DFT results

According to DFT-r2SCAN, MoPt2-type Pt$_{2}$W (-2.25% uniaxial strain along [100]) has a density of states within about 0.2 eV of the Fermi level of 0.524 states/eV per atom, a mean Fermi velocity of 6.014 10⁵ m/s and a uniaxial stress, positive in tension of -10.48 GPa. At the DD-r²SCANH level, PbWO5 (Cm) shows a calculated band gap of 2.08 eV. At the MACE-MPA-0 (machine-learned potential) level, CdPb$_{6}$STe$_{6}$ (R3m, no. 160) (+1.5% biaxial strain in the (0001) plane, other dimensions held) shows an energy relative to the unstrained cell of 4.097 meV/atom and a mean in-plane stress, positive in tension of 1.266 GPa. According to HSE12s, SrCO$_{3}$ (R3m, no. 160) (+1% uniaxial strain along [1-100]) has a calculated band gap of 6.69 eV.